First-principles data

WC gives Rh3Zn2As [P-3m1] a density of states within about 0.2 eV of the Fermi level of 0.384 states/eV per atom.